DFT results

TiWAlC (P-6m2) by PET-MAD-S 1.6 (machine-learned potential) → elastic constant C44 133.7 GPa, Poisson's ratio (Hill average) 0.200, longitudinal speed of sound in a polycrystal 6.257 km/s, transverse speed of sound in a polycrystal 3.834 km/s, elastic Debye temperature 530.8 K
fluorite-type nickel disilicide by LDA → calculated band gap 0.0 eV
Co6Ga5Ge (Cmmm), spins ferromagnetic by r2SCAN → density of states within about 0.4 eV of the Fermi level 0.448 states/eV per atom, spin polarisation near the Fermi level 20.71 %, largest spin moment on one atom 0.639 μB
h-BN (P63/mmc), -3.6% uniaxial strain along [1-100] by r2SCAN+rVV10 → mean transverse strain 0.257 %